Simulation summary

| Formula | Symmetry | Theory | Formation energy [eV/atom] |
|---|---|---|---|
| trigonal YSbO2S | P3m1 | r2SCAN | -2.2 |